| formula | space group | functional | magnetic moment [Bohr magnetons per atom] |
|---|---|---|---|
| O5 Sn1 Ti2 | P2_1/m | r²SCAN+rVV10 | 0.0 |